DFT results

rev-vdW-DF2 run on a-SiO2 terminated by OH at an areal density of 4.1 nm⁻², band of the symmetric Si-Cl stretch of Cl bonded to Si (one mode per cell) at the reacting site before the step O-SiHCl2* + H2O → O-SiHCl(OH)* + HCl (earlier: SiHCl3 binds at O-H and loses Cl as HCl), supercell cross-section 1.5 nm² (remark: one small patch, and a learned potential made the glass) finished: average interatomic distance in the bonds that stretch = 2.067 Å
DD-PBE0 on HSE06 geometries run on hafnium oxide (HfO2) (No. 29), substitutional Mg impurity at the Hf site paired with a vacant O site, S = 1/2 center of charge +1 and roughly C1 symmetry, on the O site coordinated by 3 Hf at 2.10 Å on average (remark: this charge is never the stable one; the electron may be partly the host's own) finished: total spin population on the Hf atoms = -0.03 electrons, total spin population on the Mg atoms = 0.00 electrons, total spin population on the O atoms = 1.03 electrons